Calculated properties

* clean Cu(111), Cl atom (in Cl5Si2; bonded to Si, and to Cu of the surface) of reacted Si2Cl6 (split into Cl5Si2 (on Cu) and Cl (on Cu)), surface concentration Γ = 1.14 nm⁻²: r2SCAN on r2SCAN+rVV10 geometries (remark: other products may be lower) Bader effective charge of chlorine in the ground state -0.73 e, net Bader charge of the core-ionized chlorine atom, core-hole charge included -0.07 e, screening electrons gained by the adsorbate with the core hole (Bader count, which overstates charge transfer) 0.54
* adsorbate-free (111) surface of CoSi2 with Si/Co/Si as its top three atomic layers, Cl atom (in CH3AlCl; bonded to Al, and to Si of the surface) of reacted AlMe2Cl (split into CH3AlCl (on Co and Si) and CH3 (on Si)), surface concentration Γ = 0.91 nm⁻²: r2SCAN on r2SCAN+rVV10 geometries (remark: other products may be lower) Bader effective charge of chlorine in the ground state -0.78 e, net Bader charge of the core-ionized chlorine atom, core-hole charge included -0.11 e, screening electrons gained by the adsorbate with the core hole (Bader count, which overstates charge transfer) 0.49
* Si(100)-(2×1), with one OH and one H on each dimer, and every OH on the same side of the row, Cl atom (bonded to Si of the surface) of reacted SiHCl3 (split into Cl2H2OSi (with OH from the slab, with no bond to the surface) and Cl (on Si)), coverage 0.85 per nm²: r2SCAN on r2SCAN+rVV10 geometries (remark: other products may be lower) Bader effective charge of chlorine in the ground state -0.76 e, net Bader charge of the core-ionized chlorine atom, core-hole charge included -0.03 e, screening electrons gained by the adsorbate with the core hole (Bader count, which overstates charge transfer) 0.23
* clean Ir(111), Cl atom (bonded to Mo) of intact adsorbed MoCl5, surface concentration Γ = 0.98 nm⁻²: r2SCAN on r2SCAN+rVV10 geometries (remark: may be in another magnetic state; a charge-transfer final state, so the main line may lie higher) net Bader charge of the core-ionized chlorine atom, core-hole charge included 0.04 e, screening electrons gained by the adsorbate with the core hole (Bader count, which overstates charge transfer) 0.90
* clean Mo(110), Cl atom (in Cl3Mo; bonded to Mo, and to 2 Mo of the surface) of the adsorbed product of the step MoCl4* → MoCl3* + Cl* (earlier: MoCl5 dissociates at its bond to Cl), surface concentration Γ = 0.89 nm⁻²: r2SCAN on r2SCAN+rVV10 geometries (remark: the product may have lower forms) Bader effective charge of chlorine in the ground state -0.65 e, net Bader charge of the core-ionized chlorine atom, core-hole charge included -0.10 e, screening electrons gained by the adsorbate with the core hole (Bader count, which overstates charge transfer) 0.62
* 2H-WSe2 (P63/mmc), pair made of oxygen at the selenium position and chlorine at the selenium position (O_Se–Cl_Se), 2H polytype, at the measured lattice, charge +1, atom: Cl with 3 W at 2.49 Å and 1 O at 2.72 Å, part of the defect: r2SCAN ground-state partial charge on chlorine from Bader analysis -0.54 e
* amorphous Al2O3 with 7.2 F per nm², Cl atom (bonded to 2 Al of the surface) of reacted HfCl4 (split into Cl3Hf (on F and O) and Cl (on Al)), coverage 0.90 per nm²: r2SCAN on r2SCAN+rVV10 geometries (remark: one small patch, and a learned potential made the glass; the surface is metastable, as it has a lower form; other products may be lower) Bader effective charge of chlorine in the ground state -0.82 e, net Bader charge of the core-ionized chlorine atom, core-hole charge included -0.02 e, screening electrons gained by the adsorbate with the core hole (Bader count, which overstates charge transfer) 0.16
* clean Rh(111), Cl atom (bonded to 3 Rh of the surface; one of 2 alike) of reacted SOCl2 (split into OS (on Rh) and 2 × Cl (on Rh)), surface concentration Γ = 1.01 nm⁻²: r2SCAN on r2SCAN+rVV10 geometries (remark: other products may be lower) Bader effective charge of chlorine in the ground state -0.38 e, net Bader charge of the core-ionized chlorine atom, core-hole charge included 0.00 e, screening electrons gained by the adsorbate with the core hole (Bader count, which overstates charge transfer) 0.66
* intermetallic RuAl (Pm-3m), Cl at a vacancy trap on the Ru sublattice, chlorine with 8 Al and 3 Ru in its coordination shell: r2SCAN partial charge on chlorine from Bader analysis -0.88 e, chlorine atomic volume V from Bader partitioning 17.2 Å3
* Ru (P63/mmc), interstitial chlorine (Cl_i), another low-energy configuration, Cl with 4 neighboring Ru, 1.50 Å from the closest Ru site of the perfect crystal: r2SCAN partial charge on chlorine from Bader analysis -0.49 e, chlorine atomic volume V from Bader partitioning 11.1 Å3
* a-SiO2 (4.1 OH/nm²), Cl atom (bonded to B; accepting an H bond from O; one of 3 alike) of intact adsorbed BCl3, surface concentration Γ = 0.69 nm⁻²: r2SCAN on r2SCAN+rVV10 geometries (remark: one small patch, and a learned potential made the glass; the surface is metastable, as it has a lower form) Bader effective charge of chlorine in the ground state -0.71 e, net Bader charge of the core-ionized chlorine atom, core-hole charge included 0.05 e, screening electrons gained by the adsorbate with the core hole (Bader count, which overstates charge transfer) 0.10, max–min spread in initial-state Cl 2p3/2 chemical shifts among like atoms 0.30 eV
* clean TiN(100) surface, Cl atom (bonded to Ti of the surface) of reacted SiMe3Cl (split into C3H9Si (on N and Ti) and Cl (on Ti)), surface concentration Γ = 0.86 nm⁻²: r2SCAN on r2SCAN+rVV10 geometries (remark: other products may be lower) Bader effective charge of chlorine in the ground state -0.74 e, net Bader charge of the core-ionized chlorine atom, core-hole charge included -0.03 e, screening electrons gained by the adsorbate with the core hole (Bader count, which overstates charge transfer) 0.35
* NH2- and NH-covered beta-phase Si3N4(0001) (6.0 and 6.0 per nm², respectively), Cl atom (in AlCl2H5HfN3; bonded to Al) of the adsorbed product of the step Hf-N-H* + AlCl3 → Hf-N-AlCl2* + HCl (earlier: HfCl4 binds at N-H and loses Cl as HCl, then NH3 replaces the grafted group's Cl with NH2, releasing HCl (three times)), surface concentration Γ = 0.67 nm⁻²: r2SCAN on r2SCAN+rVV10 geometries (remark: the product may have lower forms) Bader effective charge of chlorine in the ground state -0.84 e, net Bader charge of the core-ionized chlorine atom, core-hole charge included 0.01 e, screening electrons gained by the adsorbate with the core hole (Bader count, which overstates charge transfer) 0.13
* clean (010)-oriented NiSi surface (Pnma convention, b shorter than a and c), Cl atom (bonded to B) of intact adsorbed BCl3, surface concentration Γ = 0.89 nm⁻²: r2SCAN on r2SCAN+rVV10 geometries (remark: the thin slab distorts; the surface is metastable, as it has a lower form; at best metastable, as a reacted form is lower) Bader effective charge of chlorine in the ground state -0.71 e, net Bader charge of the core-ionized chlorine atom, core-hole charge included -0.02 e, screening electrons gained by the adsorbate with the core hole (Bader count, which overstates charge transfer) 0.51
* clean (001)-oriented monoclinic HfO2 surface, Cl atom (bonded to 2 Hf of the surface) of reacted BCl3 (split into BCl2 (on Hf and O) and Cl (on Hf)), surface concentration Γ = 0.95 nm⁻²: r2SCAN on r2SCAN+rVV10 geometries (remark: the surface is metastable, as it has a lower form; other products may be lower) Bader effective charge of chlorine in the ground state -0.67 e, net Bader charge of the core-ionized chlorine atom, core-hole charge included 0.05 e, screening electrons gained by the adsorbate with the core hole (Bader count, which overstates charge transfer) 0.24
* pristine (010) facet of β-phase Ga2O3, Cl atom (in Cl3Hf; bonded to Hf) of the adsorbed product of the step HfCl4 → HfCl3* + Cl*, surface concentration Γ = 0.73 nm⁻²: r2SCAN on r2SCAN+rVV10 geometries (remark: the surface is metastable, as it has a lower form; the product may have lower forms) Bader effective charge of chlorine in the ground state -0.59 e, net Bader charge of the core-ionized chlorine atom, core-hole charge included 0.13 e, screening electrons gained by the adsorbate with the core hole (Bader count, which overstates charge transfer) 0.26